* tau-MnAl (space group P4/mmm), Pd substituting for Al, 1 in 16: PBEsol substitutional energy 0.43 eV
* CoAg (space group P3m1, no. 156), (11-20) surface plane, 8.1 Å slab: HSE12 calculated band gap 0.00 eV
* Zr4PdAg (space group P4/mmm, no. 123): EAM (force field) (remark: without LO-TO splitting) highest optical phonon frequency at Γ 192 cm⁻¹
* Hf2NbSb (space group P4/mmm, no. 123), Ta_Nb, on 1 of 8 sublattice sites: BLYP density of states within about 0.4 eV of the Fermi energy 0.701 states/eV per atom
* Ca2AgIn, (100)-oriented slab, thickness ≈ 10 Å, indexed as {110} in the underlying cubic cell, Ba substituted for the outermost Ca: PBEsol work function 2.56 eV
* YSc2CuAl3Ge2 (space group Amm2), (010) surface, 17.7 Å film: PBEsol work function 3.45 eV
* La2GeI2 (space group P-3m1, no. 164), nanosheet, 3 ML: HSE06+D3(BJ) conduction-band effective mass 0.27 m₀
* GeSi6C (space group R3m, no. 160), (11-20) surface plane, 9.2 Å slab: r2SCAN density of states within about 0.2 eV of the Fermi energy 0.228 states/eV per atom
* Rb2ZrBr5Cl (space group I4mm, no. 107): r2SCAN calculated band gap 3.09 eV
* Nb5WC2N4 (space group Imm2, no. 44), Ti_Nb (site 1 of 3), on 1 of 10 sublattice sites: r2SCAN substitutional energy -0.23 eV
* PdAu3In2 (space group C2/m, no. 12), Li_Au (next to 8 Au, 3 In and 1 Pd), on 1 of 18 sublattice sites: r2SCAN density of states within about 0.4 eV of the Fermi energy 0.290 states/eV per atom
* HfCoGe2 (space group P4/nmm, no. 129), W_Hf, on 1 of 8 sublattice sites: rev-vdW-DF2 density of states within about 0.4 eV of the Fermi energy 0.552 states/eV per atom
* Mg2MoWSe8 (space group P2, no. 3): HSE06 calculated band gap 0.00 eV
* LiNbO3-type ZnTiO3 (space group R3c, no. 161), Pd_Ti, on 1 of 8 sublattice sites: CAM-B3LYP calculated largest spacing between adjacent energy levels near the Fermi level 6.388 eV, calculated E_gap (HOMO-LUMO) 6.388 eV [experiment: undoped ZnTiO3 (R-3): band gap 3.1 eV]
* SrIrCoB2 (space group I-4m2), (100) surface, 3.7 Å film: r2SCAN (remark: doubtful) work function 4.65 eV
* MnNiGe (space group Pnma, no. 62), (001) surface plane, 14.0 Å slab: r2SCAN net magnetic moment μ 1.19 μB per atom
* ZrMoSeTe3 (space group P3m1, no. 156), neutral V_Mo, 24-atom cell, chemical potentials of the pure elements: r2SCAN (remark: doubtful: it includes the strain energy of another functional's geometry) energy of formation 3.23 eV
* Sr4Hf3TiO12 (space group P-1, no. 2), neutral V_Sr (8-fold site), 40-atom cell, chemical potentials of the pure elements: optB88-vdW (remark: doubtful: it includes the strain energy of another functional's geometry) energy of formation 9.45 eV
* Lu2O3 (space group R-3c, no. 167), (10-11) surface plane, 9.2 Å slab: r²SCAN+D3(BJ) γ_surf 2.17 J m-2
* NaLiMnBr2Cl2 (space group Pm): LDA net magnetic moment μ 0.71 μB per atom
* Li2SiO3 (space group Cmc21, no. 36): r2SCAN calculated minimum direct band gap 6.409 eV
* ZnGaAlSe3Te (space group P1, no. 1), neutral Zn_Ga, 35-atom cell, chemical potentials of the pure elements: MACE-MPA-0 (machine-learned potential) energy of formation 0.30 eV
* Sn6GeSi3 (space group P1, no. 1), neutral V_Si (next to 1 Ge and 3 Si), 30-atom supercell: PBEsol (remark: doubtful: a label or description may not fit the structure that was computed) density of states within about 0.4 eV of the Fermi energy 0.264 states/eV per atom
* D03 Ta3W (space group Fm-3m), (110) surface, 9.2 Å film: PBEsol γ_surf 2.78 J m-2
* Zn3SSeTe (space group Pm, no. 6), As_Te (site 1 of 2), on 1 of 4 sublattice sites: r2SCAN (remark: doubtful) substitutional energy 1.13 eV
* TiW7O16 (space group P1, no. 1): r2SCAN E_form -1.97 eV per atom
* FrGaSSe (space group P-1), (110) surface, 10.6 Å film: HSE06 average nearest-neighbor distance 2.645 angstrom, film thickness (nucleus to nucleus) 8.834 angstrom, min. internuclear distance 2.225 angstrom
* Cd2HgTe3 (space group Cmc21, no. 36), (010) surface plane, 11.9 Å slab: HSE06 valence band maximum below the vacuum level 5.61 eV
* Sr3Ca5 (space group Cmmm), La substituting for Ca (site 2 of 3), 1 in 20: r2SCAN lattice constant a 11.54 angstrom, b-axis lattice constant 11.57 angstrom, c-axis lattice parameter 5.718 angstrom, average of the 12 shortest interatomic distances from the doping site 4.057 angstrom, relative change in mean atomic volume -0.347 %
* SrNi2Ga2 (space group Fddd, no. 70), (010) surface plane, 7.8 Å slab: r²SCAN+rVV10 density of states within about 0.2 eV of the Fermi energy 0.572 states/eV per atom
* NbNi2 (space group I4/mmm, no. 139): HISS density of states within about 0.4 eV of the Fermi energy 0.327 states/eV per atom
* CsNaMg2Sb2 (space group P4mm, no. 99), Bi_Sb (site 2 of 2), on 1 of 8 sublattice sites: optB86b-vdW (remark: doubtful: it includes the strain energy of another functional's geometry) substitutional energy 0.36 eV